Computed values

formula	case	method	remark	ΔE_seg from a substitutional site in bulk WSi₂ (negative = attractive) [eV]
C substituting for Si at the (103)[010] symmetric tilt grain boundary in C11b WSi2	substituting for Si 1.0 Å from the boundary plane, one solute atom per 1.00 nm²	r²SCAN	not checked against measurements; the solute relaxes over 1 Å off that site	-1.20